DFT results

crystal, system, method, remark, result
low-density a-InGaZnO4 (ρ = 5.53 g/cm³), "In atom (bonded to 6 O; 2.71 Å from the defect) at interstitial H (charge -1; as a hydroxyl; nearest metals Ga at 2.2 Å, Zn at 2.4 Å, In at 2.7 Å, Ga at 2.8 Å and Zn at 2.9 Å)", HSE06 on r2SCAN geometries, "such values missed their lab check, which had only other elements; a learned potential made the glass; metals trap two of the electrons, and in HSE06 such forms are almost never as stable as charge +1; includes a lasting rearrangement of the glass", quadrupole coupling C_Q of ¹¹⁵In -216 MHz
"HCOOH adsorbed on Ru(0001), with a quarter layer of O in hcp hollows (2×2)", "coverage 0.99 per nm², intact", rev-vdW-DF2, not checked against measurements, adsorption energy (negative if bound) -1.09 eV